quartz (silicon dioxide) [No. 154], niobium incorporated on the silicon sublattice (Nb_Si), M_tot = 0 μ_B at q = +1, M_tot = 1 μ_B at q = 0 / DD-r²SCAN / ε(+1/0) − Ev 6.17 eV / Ec − ε(+1/0) 4.41 eV
reaction [Au(CH₄N₂S)(H₂O)]⁺ + CH₄N₂S ⇌ [Au(CH₄N₂S)₂]⁺ + H₂O in aqueous solution, ligand, in any protonation state: thiourea / r²SCAN-D4/SMD//B3LYP-D4 with no outer waters (remark: the same calculation in ωB97M-V/SMD missed its lab check; the method's mean absolute error on like measurements is 8.8 log units) / log10 K_assoc at T = 25 °C 14.3
amorphous In-Zn oxide (In:Zn = 1:3), O atom (bonded to 4 Zn; to 1 In and 3 Zn without the defect; 3.88 Å from the defect) at an O vacancy (charge +2; the missing O was bonded to 1 In and 3 Zn; nearest metals Zn at 2.0 Å, Zn at 2.3 Å, In at 2.6 Å, Zn at 2.7 Å and Zn at 3.3 Å) / LAK on r²SCAN geometries (remark: such values missed their lab check; a learned potential made the glass) / oxygen-17 quadrupolar coupling C_Q -2.92 MHz
interstitial Zn in amorphous Al₂O₃, q = 0, ensemble mean over amorphous models, lowest-energy site in each / HSE06 on r²SCAN geometries (remark: not checked against measurements; a learned potential made the glass) / E_sol (ref. free Zn atom) 0.81 eV
surface reaction H₂O(ads) + F(ads) → HF(ads) + OH(ads) on Cu(111) / r²SCAN+rVV10//rev-vdW-DF2 (remark: the same calculation in rev-vdW-DF2 missed its lab check; a lower minimum lies just before the saddle; the top lies below the separated reactants or products) / ΔE‡ from the separately adsorbed reactants 0.32 eV
tetragonal zirconium oxide, nickel interstitial (Niᵢ), Δμi = 0 for all elements, relative to the elemental phases / HSE06 (remark: a lower state may be missing; a hybrid suits this metal reservoir poorly; not checked against measurements) / E_f(q = 0, EF = E_VBM) 4.08 eV
single Co adatom on suspended graphene with a six-atom vacancy formed by removing one hexagonal ring / rev-vdW-DF2 on r²SCAN+rVV10 geometries (remark: the same calculation in r2SCAN+rVV10 missed its lab check) / binding strength at the deepest site, measured from the isolated atom (positive if bound) 6.72 eV / energy relative to an adatom on the pristine sheet at its deepest site -5.94 eV
reaction Si(CH3)2(N(C(CH3)(NCH3))(CH3))* → Me-amd* + Si(CH3)2* on Ir(111), Me-amd: N,N'-dimethylacetamidinate / rev-vdW-DF2 / length of the breaking N-Si bond in the transition state 2.43 Å / ν‡ (magnitude of the imaginary frequency, fixed slab) 48 cm^-1 / net Bader charge of the adsorbate at the transition state 0.62 e / ΔE_ZPE‡ for the forward reaction -0.04 eV
the gas-phase ion-pair formation e⁻ + ScCl3(AsH3) → ScCl3⁻ + AsH3⁺ + e⁻ / r²SCAN-D4//ωB97X-D3(BJ) (remark: not checked against measurements) / 0 K thermochemical limit for the reaction 8.66 eV
Zr4Al3 [P6/mmm], r2SCAN structure / HSE06 / product of bulk resistivity and electron mean free path for current along a, with constant mean free path 26.5 ×10⁻¹⁶ Ω m² / product of bulk resistivity and electron mean free path for current along c, with constant mean free path 12.5 ×10⁻¹⁶ Ω m² / ρ×λ figure of merit (constant mean free path, from the isotropic average of the conductivity tensor) 19.3 ×10⁻¹⁶ Ω m²
cubic boron nitride (BN) [No. 216], (110) slab, 19.1 Å thick slab, relaxed (1×1) surface cell, cleaved between planes 1.28 Å apart, both surfaces terminated by B and N, B atom 1.22 Å below the topmost atom / r2SCAN / outward displacement from the ideal bulk position 0.06 Å / in-plane displacement from the bulk position 0.01 Å / net Bader charge 2.24 e / nearest B–N separation 1.551 Å
amorphous In₂O₃ (a-In₂O₃), In atom (bonded to 5 O; 2.72 Å from the defect) at an O vacancy (charge +2; the missing O was bonded to 3 In; nearest metals In at 2.2 Å, In at 2.6 Å, In at 2.7 Å, In at 3.4 Å and In at 3.7 Å) / r2SCAN (remark: not checked against measurements; a learned potential made the glass; includes a lasting rearrangement of the glass; without the cell's charged background, about 0.2 eV higher per unit of positive charge; with the core hole its sign may differ) / ΔEB(In 1s, initial state) with respect to the pristine-film In average 0.41 eV / initial-state In 1s core-level binding energy shift relative to the same atom in the defect-free structure 0.30 eV
amorphous InGaZnO₄ (a-InGaZnO₄), O atom (bonded to 1 In and 2 Ga; 2.72 Å from the defect) at an O vacancy holding two H (charge +2; as one H on metal and a hydroxyl; the missing O was bonded to 2 In, 1 Ga and 1 Zn; nearest metals Ga at 2.0 Å, In at 2.2 Å, Zn at 2.5 Å, In at 2.5 Å and Zn at 3.2 Å) / HSE06 on r²SCAN geometries (remark: such values missed their lab check; a learned potential made the glass) / oxygen-17 quadrupolar coupling C_Q 5.55 MHz
Mo(110) with 0.9 F/nm² on the terrace, etch step *MoOF2 + *F → MoOF3(g) (the Mo is an adatom, and takes F from the terrace), 1.12 nm² supercell / rev-vdW-DF2//r²SCAN+rVV10 (remark: not checked against measurements; a structure isn't fully relaxed) / reverse activation barrier relative to the adsorbed products 0.13 eV
silicon-I, substitutional nickel (Ni_Si), charge -1, spin 1/2, about Cs symmetry, nucleus: Si with 4 Si at 2.35 to 2.40 Å, 3.64 Å from the atom with the most spin, mean of 4 alike / PBEsol on HSE06 geometries (remark: not the lowest state that a search found; the ground state is unsure) / ∫(ρ↑ − ρ↓) dV over the atom's Voronoi cell 0.020 electrons
the gas-phase reaction MnCp(CO)2(PF3) → MnCp(CO)(PF3) + CO / a collision-limit estimate on CCSD(T)//PBE0-D3(BJ) (remark: not checked against measurements; a ground state's spin is unsure) / upper-limit estimate of log10(k∞ / s⁻¹) at T = 200 °C -7.0 / upper-limit estimate of log10(k∞ / s⁻¹) at T = 300 °C -2.5 / upper-limit estimate of log10(k∞ / s⁻¹) at T = 400 °C 0.8
bare AlN(10-10), surface Al atom (bonded to 3 N, and to N of the adsorbate; level with the adsorbate-free surface's top heavy atom; one of 3 alike) beside the adsorbed product of the step Hf(NMe2)4 → Hf(NMe2)3* + NMe2*, coverage 1.08 per nm² / r²SCAN on r²SCAN+rVV10 geometries (remark: the product may have lower forms) / ground-state Bader charge of Al 2.40 e / final-state Bader charge of Al, including the core-hole charge 2.68 e / range of initial-state Al 2p3/2 core-level shifts among like atoms (max − min) 0.37 eV
the gas-phase dissociative electron attachment e⁻ + RhF2(NH2) → RhF2⁻ + NH2 / CCSD(T)//ωB97X-D3(BJ) (remark: not checked against measurements; a ground state's spin is unsure) / 0 K thermochemical limit for the reaction -0.77 eV
C(C)CCC(C)CHCH ring adsorbed on Ru(101̄5) / rev-vdW-DF2 (remark: this method missed its lab check) / E_f (vs. CH₄(g), H₂(g)) 8.89 eV
bare monoclinic HfO2(001), ordered monolayer of the alcohol C12H26O (R-OH → RO* + H*, R = dodecyl, H* on a surface anion) / optB88-vdW on rev-vdW-DF2 geometries (remark: not checked against measurements; a small difference, which magnifies errors; at one density or more, includes a rearrangement of the surface) / reaction energy ΔEr per molecule inserted into the monolayer (from 2.53 to 3.79 molecules/nm², negative if downhill) -3.4 eV
amorphous oxide with a metal composition of In:Ga:Zn = 2:2:1, Ga atom (neighbours O at 1.80, 1.81, 1.93 and 1.99 Å; nearest metal Zn at 2.96 Å; 2.63 Å from the defect) at interstitial H (charge +1; as a hydroxyl; nearest metals In at 2.6 Å, Ga at 2.6 Å, In at 2.7 Å, Ga at 2.7 Å and Ga at 3.0 Å) / LAK on r²SCAN geometries (remark: such values missed their lab check; a learned potential made the glass) / C_Q (e²qQ/h) of ⁷¹Ga -39.8 MHz / quadrupole asymmetry parameter η 0.30
Si2N2O [Cmc21], vacancy of O, charge +1, spin 1/2, about Cs symmetry, nucleus: Si with 3 N at 1.69 to 1.70 Å, with the most spin, mean of 2 alike / HSE06 (remark: this charge is never the stable one; the isotropic part lacks core polarization) / isotropic ²⁹Si hyperfine parameter A_iso -168 MHz / axial component b of the ²⁹Si hyperfine tensor (A∥ = a + 2b) -21.9 MHz
amorphous oxide with a metal composition of In:Ga:Zn = 3:2:1, Ga atom (bonded to 4 O; 2.96 Å from the defect) at interstitial H (charge +1; as a hydroxyl; nearest metals Zn at 2.4 Å, Ga at 2.5 Å, In at 2.6 Å, In at 2.9 Å and Ga at 3.0 Å) / LAK on r²SCAN geometries (remark: such values missed their lab check; a learned potential made the glass; the sign means little, as η is near 1) / C_Q (e²qQ/h) of ⁷¹Ga -12.1 MHz
B/P co-doped amorphous silica (3 B and 2 P per 14 Si, Si₂₈B₆P₄O₇₅ supercell), reaction Si-O + H2 → Si-H + H-O of one molecule with one Si-O bond, a single typical 1.62 Å bond between the attacked Si (bound to 4 O) and the leaving O (bound to 2 Si, bond angle 143°) / r²SCAN+rVV10 (remark: this method missed its lab check on reaction energies; the glass is a bond-switching model) / change in Gibbs free energy on reaction at 1 bar per gaseous species and 25 °C 1.86 eV / change in Gibbs free energy on reaction at 1 bar per gaseous species and 400 °C 2.33 eV / change in Gibbs free energy on reaction at 1 bar per gaseous species and 900 °C 2.95 eV
clean Mo(110) vs. amorphous SiO₂ with 4.1 OH/nm², initial uptake of tricarbonyl(cycloheptatriene)molybdenum after the inhibitor 3-hexyne (100 Pa; a layer with a one-molecule gap in each cell wherever it stays), gas-phase precursor at a pressure of 10 Pa / transition-state theory on rev-vdW-DF2//r²SCAN+rVV10 (no better than guessing on published processes) (remark: this method missed its lab check on sticking probabilities; first steps on ideal surfaces, not a film's selectivity; one patch of a glass that a learned potential made; the limits are for a further step that takes 1 s or no time; the slab has a lower form; this approach missed its lab check on selectivity; uptake on Mo(110) is rough; uptake on SiO2 may be too low) / lower limit of log10 of the uptake-rate ratio Mo(110)/SiO₂ at 150 °C 5.8 / lower limit of log10 of the uptake-rate ratio Mo(110)/SiO₂ at 250 °C 5.8 / lower limit of log10 of the uptake-rate ratio Mo(110)/SiO₂ at 350 °C 5.5 / upper bound of log_10(r_Mo(110)/r_SiO₂), r = uptake rate, at 150 °C 7.6 / upper bound of log_10(r_Mo(110)/r_SiO₂), r = uptake rate, at 250 °C 9.6 / upper bound of log_10(r_Mo(110)/r_SiO₂), r = uptake rate, at 350 °C 10.7
WN [Pm-3m], H migration by the interstitial mechanism / RPBE on rescaled r²SCAN geometries (remark: not checked against measurements) / migration barrier for 3D diffusion without ZPE correction 1.70 eV / 3D diffusion barrier with r2SCAN zero-point correction 1.65 eV
gaseous SiF(NH2)⁺, doublet, cation of: amidofluorosilicon / ωB97X-D3(BJ) / Si partial atomic charge (Hirshfeld) 0.90 e / F partial atomic charge (Hirshfeld) -0.09 e / Hirshfeld fragment charge of the amide (NH2) ligand 0.19 e / Hirshfeld spin population on the Si atom 0.81 / Hirshfeld spin population on the F atom 0.08 / Hirshfeld Nα − Nβ for the amido ligand 0.11
capture of a free electron by vapor-phase Fe(CO)₄(PH₃) with dissociation to Fe(CO)₃(PH₃)⁻ + CO / ωB97M-V//ωB97X-D3(BJ) (remark: not checked against measurements) / 0 K thermochemical limit for the reaction -0.08 eV
B4 zinc(II) oxide, carbon incorporated on the oxygen sublattice (C_O), lowest-energy structure taken separately for each charge / DD-r²SCAN (remark: not checked against measurements) / relaxation volume of the defect with charge 0 3.3 Å^3 / strain derivative of the formation energy in charge state 0 under tensile biaxial strain in the (001) plane -36 meV/% / lowest slope of formation energy vs. tensile strain among defect orientations, uniaxial stress along [100], charge 0 -24 meV/% / dE_f/dε for uniaxial stress ∥ [100] (ε > 0 in tension, q = 0, max. over orientations) 19 meV/%
one absorbed water molecule (undissociated or split into a hydroxyl pair) in an amorphous oxide with cation ratio In:Ga:Zn = 2:1:3, at a site beside a void where it rests at charge 0 as two hydroxyls, with O bonded to Zn at 2.03 Å, Zn at 2.23 Å, In at 2.27 Å, and O bonded to Ga at 1.89 Å, Zn at 1.99 Å, Zn at 2.20 Å, Fermi level at the conduction band minimum, against water vapour / HSE06 (relaxed in HSE06) (remark: a learned potential made the glass; not checked against measurements, and a related check on crystals missed; without dispersion; one site in one model; includes a lasting rearrangement of the glass) / E^f (q = 0) -1.28 eV
amorphous oxide with a metal composition of In:Ga:Zn = 2:1:2, O atom (bonded to 1 In, 1 Ga and 1 Zn; 3.50 Å from the defect) at an O vacancy (charge 0; the missing O was bonded to 2 In and 2 Zn; nearest metals In at 2.0 Å, In at 2.2 Å, Zn at 2.6 Å, Zn at 3.1 Å and In at 3.7 Å) / HSE06 on r²SCAN geometries (remark: such values missed their lab check; a learned potential made the glass; it may ionize in a larger cell) / oxygen-17 quadrupolar coupling C_Q 4.30 MHz
wurtzite CoO(0001) with 5.7 bridging OH per nm² (a model of native cobalt oxide), reaction OH* + BuPO3H2 → O2P(OH)Bu* + H2O (BuPO3H2 = butylphosphonic acid), cell footprint 1.40 nm², gas pressure set to 10 Pa / transition-state theory on rev-vdW-DF2//r²SCAN+rVV10 (remark: not checked against measurements; an upper limit; this method nearly closes the oxide's gap; with estimated vibrations) / Arrhenius activation energy for desorption of the gaseous product at 250 °C 1.09 eV / log10(k_des/s⁻¹) of the gaseous product at 250 °C 5.5